DFT results

## Y6CrGe2S14 (P1)
r2SCAN results
C11: 62.9 GPa
C12: 56.8 GPa
C13: 55.7 GPa
C22: 119 GPa
C23: 41.4 GPa
C33: 118 GPa

## Na(O2)F2 (P-1)
r2SCAN+rVV10 results
cell volume per atom: 12.3 A^3/atom

## Bi2SeS2 (R-3m)
r2SCAN + spin-orbit coupling results
valence-band spin splitting: 0.00 meV
α (VB spin splitting): 0.00 eV Å
spin splitting of the conduction band: 0.00 meV
CB spin-splitting coefficient α: 0.00 eV Å

## Hf3N2 (P-3m1)
r2SCAN results
average volume of hafnium atoms by Bader partitioning: 15.1 Å^3
average volume of nitrogen atoms by Bader partitioning: 11.9 Å^3

## U-Ir-Ga compound UIrGa5 (P4/mmm)
r2SCAN results
magnitude of the U spin magnetic moment with spin-orbit coupling: 1.99 μB

## Zr-Ni-Al compound Zr3Ni12Al (P4/mmm)
r2SCAN results
per-atom electron population of the occupied Zr(4d) states: 3.3
band center ε_4d − EF of occupied Zr states: -3.20 eV
per-atom electron population of the occupied Ni(3d) states: 8.9
band center ε_3d − EF of occupied Ni states: -2.03 eV
per-atom electron population of the occupied Al(3p) states: 2.5
band center ε_3p − EF of occupied Al states: -4.20 eV

## C4H4Li2O6 (lithium tartrate) (Cc)
HSE06 results
calculated electronic band gap: 6.24 eV

## yttrium ruthenium silicide (Y2Ru3Si5) (P4/mnc)
r2SCAN results
E_form: -0.90 eV/atom

## strontium platinum silicide (Sr2Pt2Si) (C2/c)
r2SCAN results
closest Pt–Si contact distance: 2.49 angstrom
closest Sr–Pt contact distance: 3.12 angstrom

## Li3MnCl6 (P21/c)
r2SCAN+U results
electron density-of-states effective mass: 14 m_0
effective DOS Nc (T = 300 K): 1.4e+21 cm⁻³
energy difference from the first conduction band to the next with the same spin: 2.44 eV
hole effective mass: 7.2 m_0
DOS effective mass m*_DOS (holes): 11 m_0
effective density of states in the valence band at 300 K: 8.9e+20 cm⁻³

## BaZrF6 (barium hexafluorozirconate) (R-3m)
r2SCAN results
ΔE(VB1–VB2): 0.37 eV

## Sc-Ti-Cu-Ga compound ScTiCu4Ga2 (P4/mmm)
r2SCAN results
Im ε_inter at ħω = 3 eV: 14
Im ε_inter at ħω = 5 eV: 12

## CaPuO2(SeO3)2 (P-1)
r2SCAN results
closest Se–O contact distance: 1.67 angstrom
closest Pu–O contact distance: 1.75 angstrom
closest Ca–O contact distance: 2.33 angstrom

## Zr-Au-Zn-Sn compound ZrAuZnSn (Pmmm)
r2SCAN results
remark: metallic, and in good metals electrons carry most of the heat
electronic thermal conductivity from the Wiedemann–Franz law at 300 K: 33 W/(m·K)
B/G: 2.25
vl: 4.24 km s⁻¹
shear-wave speed cs: 2.24 km s⁻¹
average speed of sound: 2.50 km s⁻¹
characteristic Debye temperature Θ: 280 K
minimum lattice contribution to the thermal conductivity: 0.68 W/(m·K)

## cesium sodium manganese oxide (Cs2NaMnO4) (P21/m)
r2SCAN+U results
m*h,b: 3.1 m_0
hole mass along an axis tilted 4° from [10−1]: 16 m_0
hole mass along an axis tilted 14° from [101]: 29 m_0

## Y2SnSb (Cmcm)
r2SCAN+rVV10 results
closest Y–Sb contact distance: 2.98 angstrom
smallest tin–tin separation d_min: 3.08 angstrom